Relaxed structures from a DFT study of these cases:
- an O vacancy with added NH near the interface of orthorhombic Hf0.5Zr0.5O2(100) on amorphous Al2O3
- an O vacancy near the interface of orthorhombic Hf0.5Zr0.5O2(100) on amorphous Al2O3

They can include metastable forms and reference structures, such as a clean host or a free molecule. Learned potentials proposed many of the starting structures, and made any amorphous part.

A periodic cell (Al54HHf25NO180Zr25, charge +2), relaxed in HSE06:
286
Lattice="11.3069 0 0 0.0483 11.343 0 0 0 24.4208" pbc="T T T"
O 6.191 1.578 0.089
O 7.102 3.944 0.055
O 3.617 8.158 0.114
O 7.551 8.646 0.094
O 4.477 10.761 0.081
O 1.393 3.366 0.173
O 4.694 4.475 0.218
O 8.629 6.084 0.177
O 10.069 10.058 0.389
O 8.947 2.166 0.475
O 11.133 6.443 0.513
O 1.79 10.973 0.524
Zr 6.396 11.092 0.919
Zr 4.135 6.363 1.04
Zr 1.895 1.607 1.131
Zr 8.852 4.234 1.143
Zr 11.086 8.298 1.224
Hf 1.068 5.044 1.405
Hf 3.229 9.719 1.446
Hf 9.848 0.605 1.543
Hf 5.521 3.026 1.453
Hf 7.54 7.197 1.498
O 3.76 1.814 1.81
O 8.134 10.943 1.96
O 10.63 4.046 2.077
O 1.511 8.613 2.08
O 5.898 6.194 2.239
O 9.428 7.918 2.425
O 0.388 1.141 2.493
O 2.771 5.646 2.52
O 5.059 10.215 2.459
O 7.277 3.414 2.562
O 6.034 1.213 2.7
O 3.823 8.005 2.741
O 1.599 3.401 2.792
O 8.338 5.663 2.8
O 10.526 10.291 2.875
O 0.352 6.419 3.098
O 7.072 8.544 3.097
O 2.619 10.955 3.107
O 9.366 1.778 3.2
O 4.851 3.952 3.206
Zr 4.313 0.642 3.699
Zr 8.756 9.661 3.685
Zr 11.113 2.897 3.763
Zr 6.553 5.134 3.847
Zr 2.078 7.432 3.775
Hf 7.528 1.848 4.056
Hf 3.043 4.091 4.1
Hf 9.852 6.381 4.062
Hf 5.295 8.655 4.071
Hf 0.775 10.901 4.085
O 3.158 2.032 4.632
O 7.705 11.124 4.633
O 9.984 4.351 4.666
O 5.421 6.622 4.712
O 0.932 8.87 4.667
O 0.121 1.29 5.124
O 2.382 5.834 5.129
O 9.187 8.114 5.093
O 4.66 10.396 5.109
O 6.907 3.543 5.179
O 5.777 1.307 5.367
O 1.28 3.561 5.411
O 8.062 5.846 5.388
O 3.53 8.127 5.397
O 10.355 10.381 5.448
O 8.818 2.051 5.818
O 4.319 4.321 5.835
O 11.095 6.593 5.817
O 6.597 8.874 5.804
O 2.063 11.107 5.828
Zr 1.906 1.795 6.38
Zr 8.713 4.096 6.38
Zr 4.193 6.371 6.394
Zr 10.97 8.644 6.386
Zr 6.474 10.909 6.362
Hf 9.943 0.629 6.705
Hf 5.458 2.888 6.715
Hf 0.927 5.162 6.704
Hf 7.729 7.441 6.702
Hf 3.218 9.709 6.724
O 3.733 1.768 7.298
O 10.53 4.033 7.303
O 6.038 6.306 7.27
O 1.489 8.605 7.324
O 8.275 10.85 7.317
O 0.405 1.139 7.739
O 2.685 5.686 7.724
O 7.218 3.44 7.756
O 9.483 7.977 7.778
O 5.003 10.229 7.781
O 6.094 1.182 8.032
O 8.405 5.705 8.005
O 3.849 7.979 8.041
O 10.601 10.224 8.049
O 1.538 3.418 8.053
O 9.353 1.807 8.475
O 4.862 4.025 8.476
O 0.339 6.324 8.477
O 7.135 8.563 8.478
O 2.641 10.842 8.485
Zr 4.329 0.62 9.007
Zr 11.022 2.923 9.029
Zr 6.599 5.166 8.977
Zr 2.06 7.423 9.001
Zr 8.803 9.746 9.059
Hf 3.038 4.021 9.303
Hf 9.838 6.42 9.344
Hf 0.774 10.883 9.283
Hf 7.55 1.89 9.39
Hf 5.335 8.636 9.382
O 5.38 6.573 9.841
O 3.127 2.007 9.906
O 9.962 4.409 9.971
O 0.924 8.854 9.971
O 7.694 11.204 9.971
O 0.117 1.266 10.309
O 2.417 5.752 10.262
O 7 3.635 10.352
O 9.26 8.146 10.459
O 4.69 10.379 10.451
O 8.007 5.961 10.595
O 5.697 1.375 10.717
O 3.511 8.094 10.733
O 10.326 10.454 10.665
O 1.262 3.576 10.758
O 8.844 2.093 11.149
O 6.713 8.911 11.071
O 2.029 11.03 11.138
O 4.338 4.217 11.195
O 11.121 6.66 11.234
Zr 1.819 1.681 11.504
Zr 4.127 6.21 11.482
Zr 11.014 8.749 11.643
Zr 8.602 4.206 11.666
Zr 6.474 10.906 11.696
Hf 0.894 5.172 11.983
Hf 7.807 7.45 11.96
Hf 3.269 9.697 12.003
Hf 9.955 0.706 12.083
Hf 5.329 2.732 12.232
O 5.754 6.92 12.443
O 10.459 4.218 12.624
O 8.397 10.749 12.636
O 3.397 1.975 12.731
O 2.519 6.163 12.784
O 1.451 8.633 12.834
O 0.343 1.645 12.923
O 7.068 3.454 12.985
O 8.198 5.78 13.132
O 5.055 9.956 13.074
O 6.19 0.964 13.225
O 9.516 8.114 13.2
O 10.839 10.332 13.301
O 9.389 2.035 13.834
O 1.399 3.928 13.808
O 2.708 10.602 13.806
Al 10.935 3.027 13.887
Al 5.497 7.575 14.034
Al 9.081 9.813 14.043
O 4.414 3.761 14.129
Al 2.877 2.898 14.151
Al 2.128 7.257 14.187
O 3.81 8.088 14.171
Al 1.109 9.967 14.228
N 7.318 8.393 14.333
Al 7.869 2.708 14.352
O 0.349 6.368 14.438
Al 6.501 0.304 14.843
Al 7.68 5.656 14.807
Al 10.229 7.376 14.781
Al 4.095 9.974 14.752
O 5.882 6.015 14.886
H 7.949 7.866 14.938
Al 4.431 5.061 15.266
O 6.208 8.663 15.31
O 8.06 10.731 15.259
O 8.139 4.095 15.433
Al 1.01 4.939 15.414
O 2.752 5.762 15.382
O 1.427 8.472 15.373
O 6.962 1.825 15.523
O 10.846 3.86 15.54
O 10.116 9.045 15.49
O 2.292 2.236 15.57
O 8.94 6.593 15.719
O 0.793 11.019 15.68
O 5.104 11.202 15.674
O 3.384 9.754 16.386
Al 1.66 0.976 16.494
Al 9.438 3.935 16.66
Al 11.149 9.921 16.67
O 4.466 4.838 17.005
Al 2.269 8.595 16.972
Al 8.387 10.31 16.952
Al 6.397 8.121 17.086
Al 7.387 1.956 17.203
O 1.185 5.172 17.247
O 9.145 2.278 17.253
O 6.767 6.413 17.415
O 8.055 8.633 17.413
Al 4.392 10.903 17.371
O 9.954 10.882 17.52
Al 2.935 5.594 17.552
O 7.384 0.247 17.736
O 2.816 0.514 17.75
O 0.543 1.446 17.777
Al 8.684 6.832 17.771
O 3.12 7.314 17.769
O 5.392 9.298 17.826
O 6.529 3.216 17.894
Al 5.986 4.831 17.933
O 0.841 9.16 17.898
O 9.113 5.038 17.988
Al 10.195 1.197 18.213
O 10.426 7.131 18.267
Al 0.254 5.794 18.636
O 5.096 0.175 18.919
Al 1.718 1.028 19.153
O 3.147 5.291 19.342
Al 6.956 0.033 19.445
Al 0.127 8.294 19.355
O 1.269 6.934 19.522
Al 5.023 9.193 19.545
O 5.903 4.919 19.686
O 8.047 6.758 19.712
O 10.2 2.051 19.785
O 1.717 2.775 19.775
O 10.891 4.674 19.82
Al 3.105 7.198 19.794
O 5.048 7.452 19.84
O 3.256 9.148 19.804
Al 9.089 5.07 20.013
O 0.577 11.162 19.983
O 8.766 0.105 20.079
O 9.893 8.854 20.158
O 6.797 1.577 20.31
O 4.486 2.78 20.295
O 8.141 3.641 20.314
Al 3.083 3.821 20.277
O 6.435 9.954 20.32
O 2.85 0.476 20.439
Al 4.534 1.017 20.379
Al 0.113 3.121 20.423
Al 6.354 6.438 20.356
Al 6.296 3.342 20.474
Al 8.598 1.908 20.646
Al 2.107 10.201 20.731
Al 10.285 10.559 20.665
O 0.882 8.905 20.99
Al 8.953 7.67 21.17
O 9.337 5.956 21.59
O 3.083 7.135 21.808
O 5.042 0.252 21.93
O 2.529 4.257 21.951
O 7.763 8.688 22.026
O 0.219 2.718 22.136
O 6.458 6.231 22.086
Al 6.354 10.244 22.081
O 6.246 3.491 22.282
O 8.734 2.03 22.407
O 0.486 6.342 22.45
Al 0.291 8.1 22.428
O 2.82 10.07 22.402
O 10.32 10.534 22.416
Al 2.143 5.875 22.64
O 5.325 8.86 22.562
Al 3.625 8.528 22.803
Al 1.796 2.947 22.926
O 9.881 7.961 22.904
Al 3.676 0.124 23.069
Al 6.616 7.752 23.116
Al 10.078 5.977 23.311
O 2.733 1.562 23.38
Al 10.18 2.448 23.422
Al 7.304 2.473 23.41
Al 6.058 4.958 23.403
Al 8.853 9.561 23.409
O 7.427 10.836 23.392
O 10.043 4.201 23.792
Al 0.239 10.661 23.831
O 0.815 8.924 23.855
O 11.122 1.078 24.25
O 5.922 6.661 24.334
O 2.419 5.805 24.373

A periodic cell (Al54HHf25NO180Zr25, charge +1, net moment 1 μB), relaxed in HSE06:
286
Lattice="11.3069 0 0 0.0483 11.343 0 0 0 24.4208" pbc="T T T"
O 6.208 1.593 0.104
O 7.108 3.965 0.072
O 3.618 8.175 0.114
O 7.527 8.676 0.1
O 4.483 10.773 0.091
O 1.39 3.392 0.181
O 4.699 4.491 0.229
O 8.627 6.107 0.171
O 10.07 10.075 0.388
O 8.956 2.183 0.471
O 11.133 6.459 0.516
O 1.803 10.99 0.521
Zr 6.406 11.108 0.943
Zr 4.143 6.381 1.049
Zr 1.909 1.634 1.139
Zr 8.866 4.254 1.15
Zr 11.096 8.314 1.225
Hf 1.073 5.065 1.417
Hf 9.861 0.62 1.546
Hf 5.537 3.042 1.463
Hf 7.548 7.215 1.498
Hf 3.24 9.732 1.457
O 3.775 1.826 1.813
O 8.15 10.96 1.962
O 10.643 4.05 2.079
O 1.529 8.614 2.072
O 5.92 6.192 2.236
O 9.443 7.93 2.417
O 0.406 1.149 2.491
O 2.791 5.65 2.521
O 5.076 10.223 2.466
O 7.301 3.419 2.568
O 6.05 1.222 2.709
O 3.847 8.01 2.736
O 1.618 3.407 2.794
O 8.36 5.676 2.796
O 10.546 10.301 2.872
O 0.373 6.422 3.095
O 7.092 8.556 3.097
O 2.64 10.957 3.115
O 9.389 1.784 3.203
O 4.876 3.959 3.214
Zr 4.338 0.642 3.717
Zr 8.785 9.661 3.697
Zr 11.139 2.897 3.775
Zr 2.104 7.435 3.78
Zr 6.583 5.135 3.855
Hf 7.553 1.85 4.071
Hf 3.068 4.091 4.108
Hf 9.878 6.377 4.07
Hf 5.32 8.657 4.08
Hf 0.796 10.902 4.096
O 3.189 2.032 4.638
O 7.73 11.125 4.633
O 10.014 4.35 4.672
O 5.452 6.626 4.707
O 0.953 8.87 4.654
O 0.15 1.289 5.128
O 2.413 5.834 5.12
O 9.216 8.11 5.084
O 4.691 10.398 5.119
O 6.937 3.543 5.183
O 5.807 1.304 5.374
O 1.313 3.553 5.413
O 8.095 5.838 5.383
O 3.556 8.131 5.386
O 10.384 10.377 5.448
O 8.849 2.043 5.823
O 4.348 4.312 5.84
O 11.132 6.587 5.808
O 6.627 8.87 5.8
O 2.095 11.102 5.835
Zr 1.948 1.792 6.4
Zr 8.743 4.09 6.402
Zr 4.224 6.372 6.396
Zr 11.008 8.637 6.395
Zr 6.506 10.906 6.378
Hf 9.978 0.623 6.719
Hf 5.487 2.881 6.732
Hf 0.962 5.153 6.712
Hf 7.758 7.431 6.703
Hf 3.255 9.706 6.739
O 3.775 1.735 7.314
O 10.572 4.013 7.315
O 6.07 6.284 7.261
O 1.53 8.609 7.309
O 8.309 10.837 7.312
O 0.451 1.123 7.739
O 2.727 5.68 7.701
O 7.251 3.424 7.753
O 9.517 7.962 7.755
O 5.047 10.216 7.802
O 6.136 1.165 8.034
O 8.438 5.681 7.995
O 3.899 7.967 8.011
O 10.634 10.213 8.045
O 1.605 3.403 8.056
O 0.385 6.309 8.449
O 9.401 1.794 8.478
O 4.901 4 8.491
O 7.165 8.533 8.462
O 2.691 10.821 8.512
Zr 4.39 0.589 9.04
Zr 11.102 2.881 9.036
Zr 6.612 5.175 8.999
Zr 2.127 7.385 8.998
Zr 8.832 9.724 9.066
Hf 9.887 6.398 9.328
Hf 0.821 10.815 9.296
Hf 7.593 1.88 9.392
Hf 3.099 4.005 9.357
Hf 5.375 8.591 9.405
O 5.384 6.555 9.849
O 3.204 1.973 9.949
O 0.942 8.804 9.927
O 10.081 4.389 10.014
O 7.73 11.198 9.961
O 2.475 5.737 10.232
O 0.178 1.202 10.307
O 7.047 3.623 10.333
O 9.302 8.125 10.404
O 4.741 10.345 10.527
O 8.069 5.92 10.556
O 5.75 1.371 10.719
O 1.307 3.484 10.719
O 3.52 8.072 10.677
O 10.353 10.423 10.655
O 6.801 8.921 11.026
O 8.892 2.071 11.146
O 11.12 6.622 11.173
O 2.075 10.921 11.22
O 4.371 4.242 11.252
Zr 1.881 1.566 11.518
Zr 4.085 6.28 11.633
Zr 11.061 8.721 11.626
Zr 8.614 4.18 11.651
Zr 6.535 10.888 11.688
Hf 0.773 5.043 11.89
Hf 7.873 7.422 11.922
Hf 10.015 0.68 12.085
Hf 3.383 9.55 12.126
Hf 5.313 2.728 12.253
O 5.908 6.888 12.351
O 8.448 10.77 12.614
O 10.427 4.127 12.676
O 2.314 5.956 12.709
O 3.405 1.955 12.773
O 1.453 8.586 12.817
O 0.394 1.617 12.92
O 7.102 3.387 12.974
O 8.268 5.747 13.111
O 9.656 8.044 13.117
O 6.104 0.898 13.216
O 5.213 9.755 13.216
O 10.888 10.308 13.284
O 3.783 7.691 13.43
O 9.441 1.954 13.877
Al 10.972 2.963 13.948
O 1.358 3.869 13.88
Al 5.561 7.756 13.899
O 2.856 10.431 13.912
N 7.466 8.431 14.013
Al 9.091 9.751 13.978
O 4.399 3.764 14.149
Al 2.091 7.143 14.071
Al 2.866 2.882 14.194
Al 1.174 9.894 14.235
Al 7.936 2.692 14.348
O 0.301 6.356 14.488
Al 10.161 7.325 14.746
Al 6.469 0.293 14.83
Al 7.66 5.641 14.761
O 5.914 6.04 14.785
H 7.67 8.218 14.992
Al 4.228 9.944 15.005
Al 4.454 5.134 15.218
O 7.968 10.628 15.207
O 2.75 5.788 15.333
O 1.619 8.407 15.31
O 8.145 4.085 15.422
Al 0.973 4.94 15.411
O 10.129 8.997 15.434
O 7.006 1.799 15.483
O 5.278 8.489 15.505
O 2.278 2.12 15.562
O 10.827 3.83 15.599
O 8.853 6.607 15.702
O 0.785 10.959 15.666
O 5.135 11.27 15.803
Al 1.628 0.909 16.537
O 3.269 9.93 16.528
Al 11.061 9.929 16.64
Al 9.403 3.913 16.693
Al 8.246 10.285 16.925
O 4.428 4.867 16.967
Al 2.253 8.627 16.966
Al 6.076 8.117 17.052
Al 7.339 1.961 17.179
O 1.173 5.223 17.228
O 9.089 2.269 17.323
O 7.827 8.609 17.261
O 6.636 6.433 17.443
Al 2.92 5.643 17.521
O 9.834 10.834 17.471
Al 4.356 11.002 17.495
O 7.302 0.257 17.719
Al 8.549 6.861 17.681
O 2.793 0.639 17.849
O 0.442 1.34 17.795
O 3.129 7.363 17.778
O 0.775 9.157 17.848
O 6.463 3.214 17.86
Al 5.925 4.83 17.925
O 9.03 5.068 17.973
O 5.336 9.413 17.957
O 10.33 7.166 18.241
Al 10.082 1.119 18.31
Al 0.203 5.855 18.585
O 5.075 0.325 18.99
Al 1.643 1.079 19.185
O 3.119 5.338 19.326
Al 0.057 8.328 19.319
Al 6.894 0.112 19.437
O 1.222 6.987 19.478
Al 5.01 9.208 19.645
O 5.859 4.916 19.687
O 7.994 6.795 19.708
O 10.214 2.14 19.808
O 1.69 2.838 19.758
O 10.862 4.746 19.786
Al 3.065 7.233 19.783
O 8.836 0.2 19.928
O 5.012 7.467 19.874
O 3.234 9.184 19.865
Al 9.056 5.134 19.967
O 0.533 11.176 20.001
O 9.837 8.895 20.144
O 8.119 3.709 20.318
Al 3.064 3.871 20.267
Al 6.32 6.437 20.348
Al 4.44 1.07 20.443
O 6.839 1.621 20.357
O 4.46 2.824 20.356
Al 0.103 3.217 20.429
O 6.428 10.037 20.356
O 2.767 0.527 20.504
Al 6.283 3.366 20.506
Al 8.615 1.994 20.637
Al 10.258 10.58 20.667
Al 2.059 10.229 20.755
O 0.827 8.927 20.98
Al 8.912 7.695 21.154
O 9.32 5.993 21.572
O 3.04 7.167 21.811
O 4.996 0.294 21.964
O 2.518 4.293 21.951
O 7.741 8.709 22.034
O 0.224 2.773 22.138
O 6.429 6.248 22.084
Al 6.317 10.304 22.111
O 6.254 3.51 22.309
O 8.747 2.058 22.403
Al 0.269 8.109 22.42
O 2.78 10.093 22.426
O 10.275 10.563 22.416
O 0.467 6.353 22.451
O 5.296 8.89 22.543
Al 2.126 5.901 22.652
Al 3.595 8.551 22.806
Al 1.796 2.982 22.933
O 9.863 7.984 22.904
Al 3.637 0.138 23.108
Al 6.591 7.778 23.109
Al 10.059 6 23.3
O 2.728 1.598 23.401
Al 7.324 2.49 23.428
Al 10.189 2.473 23.419
Al 6.061 4.977 23.416
Al 8.838 9.578 23.411
O 7.42 10.867 23.397
O 10.033 4.225 23.788
O 0.803 8.941 23.84
Al 0.231 10.678 23.826
O 11.128 1.095 24.239
O 5.92 6.684 24.335
O 2.421 5.829 24.379

A periodic cell (Al54HHf25NO180Zr25), relaxed in HSE06:
286
Lattice="11.3069 0 0 0.0483 11.343 0 0 0 24.4208" pbc="T T T"
O 6.206 1.598 0.096
O 7.112 3.964 0.054
O 3.617 8.174 0.118
O 7.535 8.671 0.103
O 4.482 10.778 0.094
O 1.382 3.393 0.171
O 4.702 4.494 0.232
O 8.628 6.104 0.171
O 10.075 10.07 0.392
O 8.98 2.186 0.493
O 11.135 6.459 0.516
O 1.807 10.99 0.519
Zr 6.41 11.113 0.946
Zr 1.911 1.639 1.134
Zr 4.146 6.383 1.056
Zr 8.868 4.248 1.15
Zr 11.103 8.312 1.232
Hf 1.076 5.066 1.419
Hf 5.539 3.044 1.465
Hf 7.555 7.213 1.504
Hf 3.247 9.733 1.462
Hf 9.869 0.617 1.551
O 3.777 1.83 1.804
O 8.154 10.961 1.96
O 10.647 4.054 2.08
O 1.538 8.613 2.074
O 5.927 6.189 2.237
O 9.449 7.927 2.419
O 0.415 1.147 2.489
O 2.796 5.65 2.522
O 5.086 10.222 2.463
O 7.306 3.418 2.563
O 6.052 1.224 2.707
O 3.855 8.008 2.737
O 1.624 3.408 2.789
O 8.365 5.673 2.797
O 10.554 10.296 2.874
O 0.381 6.423 3.093
O 7.101 8.553 3.099
O 2.649 10.956 3.114
O 9.397 1.78 3.209
O 4.881 3.959 3.213
Zr 4.347 0.639 3.725
Zr 8.795 9.658 3.707
Zr 11.147 2.895 3.779
Zr 2.113 7.434 3.787
Zr 6.591 5.133 3.862
Hf 7.561 1.847 4.077
Hf 3.074 4.09 4.114
Hf 9.886 6.372 4.076
Hf 5.33 8.653 4.087
Hf 0.805 10.9 4.101
O 3.195 2.03 4.631
O 7.737 11.123 4.63
O 10.021 4.345 4.669
O 5.46 6.622 4.708
O 0.961 8.868 4.653
O 0.158 1.287 5.125
O 2.42 5.833 5.122
O 9.224 8.107 5.087
O 4.7 10.395 5.114
O 6.945 3.541 5.183
O 5.817 1.302 5.375
O 1.324 3.551 5.411
O 8.105 5.835 5.383
O 3.568 8.127 5.385
O 10.39 10.372 5.445
O 8.853 2.038 5.823
O 4.357 4.308 5.838
O 11.139 6.582 5.805
O 6.637 8.867 5.8
O 2.105 11.099 5.829
Zr 1.958 1.79 6.405
Zr 8.752 4.088 6.412
Zr 4.235 6.369 6.409
Zr 11.015 8.634 6.404
Zr 6.515 10.904 6.389
Hf 9.983 0.619 6.724
Hf 5.498 2.88 6.745
Hf 0.967 5.15 6.724
Hf 7.767 7.426 6.716
Hf 3.264 9.701 6.743
O 3.786 1.732 7.306
O 10.583 3.997 7.305
O 6.083 6.275 7.261
O 1.54 8.6 7.3
O 8.318 10.834 7.313
O 0.461 1.119 7.732
O 2.737 5.674 7.704
O 7.267 3.419 7.757
O 9.528 7.961 7.761
O 5.055 10.213 7.792
O 6.145 1.161 8.037
O 8.453 5.679 7.991
O 3.904 7.963 8.009
O 10.648 10.209 8.035
O 1.615 3.398 8.056
O 0.387 6.306 8.443
O 9.412 1.779 8.478
O 4.912 3.993 8.489
O 7.176 8.526 8.461
O 2.699 10.822 8.497
Zr 4.399 0.579 9.046
Zr 11.115 2.871 9.044
Zr 6.638 5.166 9.018
Zr 2.13 7.383 9.008
Zr 8.852 9.715 9.082
Hf 0.833 10.818 9.295
Hf 7.611 1.854 9.412
Hf 3.112 4.002 9.366
Hf 9.89 6.401 9.356
Hf 5.394 8.574 9.416
O 5.388 6.538 9.837
O 3.212 1.966 9.943
O 0.956 8.814 9.915
O 10.094 4.376 9.999
O 7.721 11.172 9.969
O 2.466 5.732 10.236
O 0.201 1.201 10.302
O 7.042 3.597 10.339
O 9.311 8.126 10.42
O 4.749 10.335 10.508
O 8.083 5.894 10.555
O 10.337 10.438 10.629
O 5.751 1.351 10.721
O 1.324 3.479 10.718
O 3.534 8.062 10.668
O 6.788 8.896 11.037
O 8.904 2.038 11.148
O 4.37 4.233 11.235
O 11.147 6.619 11.157
O 2.099 10.925 11.199
Zr 1.886 1.562 11.525
Zr 8.634 4.163 11.647
Zr 4.104 6.279 11.64
Zr 11.071 8.753 11.638
Zr 6.518 10.863 11.703
Hf 0.803 5.055 11.879
Hf 7.884 7.42 12.004
Hf 10.028 0.64 12.136
Hf 3.382 9.541 12.123
Hf 5.326 2.729 12.234
O 5.901 6.837 12.351
O 10.466 4.123 12.652
O 2.347 5.931 12.73
O 8.454 10.729 12.651
O 3.417 1.965 12.767
O 1.491 8.553 12.799
O 0.4 1.639 12.925
O 7.103 3.381 12.963
O 8.331 5.684 13.096
O 9.738 8.059 13.109
O 6.119 0.906 13.218
O 5.176 9.805 13.19
O 11.041 10.343 13.165
O 3.802 7.705 13.418
O 9.436 1.976 13.89
Al 10.974 2.981 13.945
O 1.373 3.865 13.919
Al 5.6 7.803 13.898
N 7.424 8.289 13.933
O 2.849 10.444 13.908
Al 8.819 9.618 14.025
O 4.407 3.782 14.146
Al 2.107 7.158 14.056
Al 2.885 2.883 14.197
Al 1.179 9.909 14.207
Al 7.921 2.709 14.354
O 0.32 6.368 14.482
Al 7.677 5.694 14.729
Al 10.182 7.344 14.733
Al 6.432 0.319 14.843
O 5.928 6.051 14.8
H 7.686 7.998 14.873
Al 4.2 9.951 15.011
Al 4.471 5.154 15.211
O 7.894 10.636 15.247
O 1.603 8.423 15.297
O 8.108 4.116 15.415
Al 0.972 4.958 15.408
O 2.761 5.809 15.358
O 10.07 9.035 15.407
O 6.982 1.821 15.496
O 5.194 8.486 15.515
O 2.344 2.073 15.554
O 10.812 3.863 15.592
O 8.912 6.583 15.725
O 0.768 10.967 15.653
O 5.103 11.284 15.813
Al 1.664 0.881 16.524
O 3.226 9.965 16.537
Al 11.026 9.948 16.609
Al 9.377 3.973 16.661
Al 8.223 10.306 16.947
O 4.437 4.881 16.965
Al 6.074 8.137 17.016
Al 2.225 8.642 16.956
Al 7.331 1.985 17.188
O 1.166 5.23 17.228
O 9.085 2.312 17.28
O 7.828 8.625 17.278
O 6.635 6.458 17.443
Al 2.918 5.661 17.488
O 9.823 10.876 17.471
Al 4.348 11.006 17.502
Al 8.544 6.872 17.673
O 7.309 0.289 17.756
O 0.472 1.366 17.765
O 3.097 7.381 17.781
O 0.732 9.159 17.825
O 2.8 0.648 17.872
O 6.456 3.222 17.901
Al 5.933 4.852 17.918
O 5.329 9.419 17.945
O 8.988 5.074 17.985
Al 10.112 1.185 18.216
O 10.32 7.153 18.259
Al 0.205 5.852 18.594
O 5.066 0.309 19.006
Al 1.643 1.081 19.186
O 3.102 5.343 19.31
Al 0.042 8.332 19.314
Al 6.89 0.106 19.471
O 1.207 6.992 19.491
Al 4.99 9.217 19.631
O 5.854 4.938 19.683
O 7.979 6.807 19.721
O 10.181 2.1 19.776
O 1.665 2.837 19.758
O 10.843 4.726 19.772
Al 3.05 7.239 19.771
O 4.989 7.477 19.876
O 3.215 9.194 19.855
O 8.757 0.165 20.042
Al 9.036 5.134 19.959
O 0.525 11.182 19.997
O 9.83 8.899 20.145
O 4.439 2.833 20.34
O 8.115 3.697 20.321
Al 3.041 3.878 20.254
Al 6.305 6.458 20.349
Al 4.438 1.078 20.449
O 6.798 1.63 20.371
Al 0.068 3.192 20.413
O 6.403 10.021 20.365
O 2.759 0.537 20.518
Al 6.267 3.378 20.48
Al 8.586 1.968 20.644
Al 10.239 10.588 20.671
Al 2.049 10.235 20.757
O 0.821 8.932 20.98
Al 8.905 7.695 21.15
O 9.318 5.991 21.567
O 3.033 7.168 21.814
O 2.498 4.291 21.944
O 4.992 0.298 21.972
O 7.74 8.712 22.039
O 0.198 2.756 22.125
O 6.421 6.259 22.085
Al 6.312 10.299 22.117
O 6.223 3.528 22.291
O 8.725 2.064 22.413
Al 0.265 8.111 22.418
O 2.778 10.091 22.426
O 10.284 10.557 22.422
O 0.463 6.353 22.451
O 5.293 8.89 22.562
Al 2.122 5.9 22.653
Al 3.591 8.549 22.81
Al 1.773 2.976 22.92
O 9.861 7.981 22.902
Al 3.63 0.138 23.11
Al 6.592 7.782 23.116
Al 10.056 5.998 23.297
O 2.718 1.598 23.394
Al 7.281 2.503 23.395
Al 10.174 2.468 23.428
Al 6.055 4.987 23.414
Al 8.84 9.576 23.413
O 7.416 10.862 23.403
O 10.034 4.224 23.784
O 0.804 8.935 23.841
Al 0.235 10.673 23.828
O 11.131 1.09 24.235
O 5.921 6.686 24.339
O 2.424 5.827 24.379
